Crystal	Space group	System	Theory	Substitution energy [eV]
Rh5PdSe8	F222	S_Se defect (next to 1 Pd and 3 Rh), 1 out of 16	GGA-PBEsol	-0.18